Computed values

Compound & Case & Functional & Remark & Segregation energy from the same sort of site in bulk NiSi (negative if bound) (most stable site) [eV] \\
\hline
Cu-for-Si substitution at the (110) twin boundary of MnP-structure NiSi & 1.47 solute atoms per nm² & DFT-r2SCAN & not checked against measurements & -0.66 \\